Computed values

r²SCAN+rVV10 gives the clean p(2×2)-reconstructed Si(100) surface with asymmetric (buckled) dimers after uptake of 10.2 N atoms/nm² (1.18 nm² surface cell) (remark: a rebuilt layer, which a real surface needn't reach) an initial mean Bader charge of surface Si later bonded to 2 added N of -0.01 e, an initial mean bond distance to back-bonded Si neighbors, intact bonds, for surface Si that takes up 2 added N of 2.355 Å and a d_bb(Si–Si), mean over intact back bonds, after modification, surface Si bonded to 2 added N of 2.357 Å.